Calculated properties

Formula & Space group & System & Method & Remark & Result \\
\hline
C1 Sb2 Ta2 & R3̄m & 2D sheet, 1L nanosheet & HSE06+D3(BJ) & doubtful & vacuum work function 4.47 eV \\
MnRhAsO & P4/nmm & neutral Mn vacancy, 32-atom cell, from the pure elements & BEEF-vdW & doubtful: it includes the strain energy of another functional's geometry & E_form 0.24 eV \\